Simulation summary

wurtzite GaN [P63mc], interstitial Rh, charge 0, spin 1/2, about C1 symmetry, nucleus: Ga with 4 N at 1.85 to 1.95 Å, 3.52 Å from the atom with the most spin; PBEsol on HSE06 geometries (remark: the isotropic part lacks core polarization); ⁶⁹Ga isotropic hyperfine coupling 62.2 MHz; b(⁶⁹Ga) (axial hf term, A∥ = a + 2b) 6.86 MHz